DFT results

| Crystal | Symmetry | Theory | Result |
|---|---|---|---|
| NaLiSnAs$_{2}$ | C2/m, #12 | r2SCAN+rVV10 | mean Bader charge (Na) 0.84 e; mean Bader charge (Li) 0.86 e; mean Bader charge (Sn) 0.68 e; mean Bader charge (As) -1.19 e |
| Li$_{5}$Ni$_{4}$MnO$_{10}$ | P-1, #2 | r2SCAN+U | mean Bader charge (Li) 0.90 e; mean Bader charge (Ni) 1.39 e; mean Bader charge (Mn) 1.98 e; mean Bader charge (O) -1.21 e |
| GeTeSe | P21/m | r2SCAN+rVV10 | mean Bader charge (Ge) 0.63 e; mean Bader charge (Te) -0.05 e; mean Bader charge (Se) -0.58 e |
| Ba$_{2}$Zn$_{3}$Al$_{4}$Ge | P-4m2, #115 | DFT-r2SCAN | mean Bader charge (Ba) 1.17 e; mean Bader charge (Zn) -0.96 e; mean Bader charge (Al) 0.52 e; mean Bader charge (Ge) -1.56 e |